Computed values

interstitial O near the interface of SiO2 on GaN(1-100), 0.7 Å into the amorphous SiO2 from interface 1, bonded to 2 Ga + 1 Si at charge +2, bonded to 1 Ga + 1 Si at charge -2 / HSE06 (remark: one site in one model; the defect moves or rebonds away from this site; this method missed its lab check) / isotropic N-14 hyperfine coupling of the atom with the most spin (charge state +1) 38.1 MHz
α-cristobalite SiO$_2$(101) with a single-silanol density of 4.9 nm⁻², band of the bend of OH bonded to Si (mixed with the Si-O stretch of OH bonded to Si; the higher in wavenumber of 2 such; one mode per cell) at the reacting site after the step Hf-O-H* + SiCl4 → Hf-O-SiCl3* + HCl (earlier: HfCl4 binds at O-H and loses Cl as HCl, then H2O replaces the grafted group's Cl with OH, releasing HCl (three times)), slab model with a cell area of 1.6 nm² / rev-vdW-DF2 (remark: not checked against measurements; the product may have lower forms) / infrared intensity (per cell, field normal to the surface) 4.2 km/mol
zinc blende ZnS (F$\bar{4}$3m, No. 216), interstitial nickel (Ni$_\text{i}$) diffusion, path: the lowest for long-range travel, charge 0 / r²SCAN (remark: not checked against measurements) / migration barrier 0.70 eV / migration volume (positive if pressure raises the barrier) 0.4 Å³ / slope of the migration barrier with tensile biaxial strain in the (001) plane (minimum over orientations) -2 meV/% / slope of the migration barrier with tensile biaxial strain in the (001) plane (maximum over orientations) -1 meV/% / slope of the migration barrier with tensile strain under uniaxial stress along [110] (minimum over orientations) -21 meV/% / slope of the migration barrier with tensile strain under uniaxial stress along [110] (maximum over orientations) 20 meV/%
reaction Ru(CO)$_5$* → Ru(CO)$_4$* + CO* on Al-terminated RuAl(100) whose surface already holds 6.2 CO per nm², periodic surface cell of 1.61 square nanometres / harmonic transition-state theory on optB88-vdW//rev-vdW-DF2 (remark: the same calculation in rev-vdW-DF2 missed its lab check on clean surfaces' barriers; may be too fast, as any rise to the separated fragments isn't counted) / log10 of the forward rate constant in s⁻¹ (200 °C) 12.7 / log10 of the forward rate constant in s⁻¹ (300 °C) 13.1 / log10 of the forward rate constant in s⁻¹ (400 °C) 13.1
the reaction SiH3N(CH3)2* → SiH2N(CH3)2* + H* on Ni/Si-terminated NiSi(111) precovered with 1.9 dmap per nm², 1.54 nm² cell, dmap: 1-dimethylamino-2-propoxide / harmonic transition-state theory on r²SCAN+rVV10//rev-vdW-DF2 (remark: the same calculation in rev-vdW-DF2 missed its lab check on clean surfaces' barriers; an adsorbed state may be short-lived; the layer has a lower arrangement that the search missed; may be too fast, as any rise to the separated fragments isn't counted) / log10 of the forward rate constant in s⁻¹ (200 °C) 12.9 / log10 of the forward rate constant in s⁻¹ (300 °C) 12.9 / log10 of the forward rate constant in s⁻¹ (400 °C) 12.9
substrate-free ZrO$_2$ film 8 cation layers thick, cut parallel to the (210) plane of the antipolar Pbca crystal, planes indexed using lattice constants 10.1, 5.3, 5.1 Å, after adsorption of 3 H$_2$O on each face of the 74 Å² cell / r²SCAN on r²SCAN+rVV10 geometries (remark: not checked against measurements) / energy relative to the bulk monoclinic (P21/c) phase and free H2O at 0 K 176.2 meV per cation / energy of the crystal that it was cut from relative to the bulk monoclinic (P21/c) phase 39.8 meV per cation
a-In-Zn-O (cation ratio In:Zn = 1:3), H atom (of a hydroxyl; nearest O at 0.968 and 2.50 Å; its O has Zn at 2.00 Å (which has 4 O), Zn at 2.01 Å (4 O), Zn at 2.07 Å (5 O)) at an O vacancy holding two H (charge +2; as one H on metal and a hydroxyl; the missing O was bonded to 3 In and 1 Zn; nearest metals Zn at 1.7 Å, In at 2.0 Å, In at 2.6 Å, In at 3.0 Å and In at 3.6 Å) / HSE06 on r²SCAN geometries (remark: such values missed their lab check, which had only other elements; a learned potential made the glass) / quadrupole coupling C_Q of ²H 0.297 MHz / field-gradient asymmetry η 0.01
O-doped AlN (P63mc, 2.78% of N sites substituted, 1.3×10²¹ cm⁻³), neutral dopants on a regular lattice, r2SCAN cell of the dopant-free crystal, SOC off / TASK on r²SCAN geometries (remark: the same calculation in HSE06 missed its lab check) / theoretical change in the band gap (undoped host with as many electrons in jellium) -0.057 eV
aqueous cleavage of the Si-H bond of SiH-H on an edge of a ten-atom cage cut from silicon and capped with H, as on a (100) face (a cluster model of silicon) by HF2⁻ with NH4⁺, reactants plus 3 explicit H2O, preformed etchant complex conc. 1 M, associative mechanism / LC-ωPBE-D3(BJ)/SMD//B3LYP-D4 (remark: this method missed its lab check; the change with temperature is unreliable) / log10 of the Eyring rate per bond in s⁻¹ (80 °C, 1 mol/L of preassociated etchant) -1.7
amorphous 2:3:1 indium-gallium-zinc oxide, O atom (bonded to 1 In and 3 Ga; to 1 In and 2 Ga without the defect; 3.00 Å from the defect) at an O vacancy (charge 0; the missing O was bonded to 2 In and 2 Ga; nearest metals In at 1.9 Å, Ga at 1.9 Å, Ga at 2.4 Å, In at 2.4 Å and In at 3.6 Å) / r²SCAN (remark: not checked against measurements; a learned potential made the glass; with the core hole its sign may differ) / initial-state O 1s binding-energy shift (relative to its element's mean in the defect-free film) -0.37 eV / initial-state O 1s binding-energy shift (relative to the same atom without the defect) -0.27 eV
H$_3$PO$_4$ attack on a ScF$_2$(H$_2$O)-OSc(OH)$_2$(H$_2$O) cluster representing Sc$_2$O$_3$ with Sc–O bond rupture in aqueous medium, extra explicit waters: 3, etchant: 1 M, path: new group binds to the metal first / PBE0-D3(BJ)/SMD//B3LYP-D4 (remark: this method missed its lab check; includes the metal's uptake of water; the metal may hold too few waters; forms with a further bridge, which can be much lower, were left out) / Gibbs energy of the reactant complex relative to the separated reactants (25 °C) -108.4 kJ/mol / Gibbs energy of the first transition state relative to the separated reactants (Sc-O forms, 25 °C) -95.3 kJ/mol / Gibbs energy of the first intermediate relative to the separated reactants (with the bond whole and a new group other than water on the metal, 25 °C) -131.0 kJ/mol / Gibbs energy of the second intermediate relative to the separated reactants (with the bond whole and a new group other than water on the metal, 25 °C) -106.3 kJ/mol / Gibbs energy of the third transition state relative to the separated reactants (Sc-O breaks, 25 °C) -94.7 kJ/mol / Gibbs energy of the product complex relative to the separated reactants (25 °C) -107.9 kJ/mol
wurtzite GaN (P63mc), Ca on Ga's site next to interstitial Ga, charge 0, atom: Ga with 3 N at 1.90 to 2.17 Å and 5 Ga at 2.21 to 2.68 Å, part of the defect / r²SCAN ΔSCF (remark: such values missed their lab check, which had only other elements) / core-level Ga 2p binding-energy shift (relative to the perfect crystal) 0.00 eV / initial-state part of the Ga 2p shift (relative to the perfect crystal) 0.52 eV / final-state (screening) part of the Ga 2p shift (relative to the perfect crystal) -0.52 eV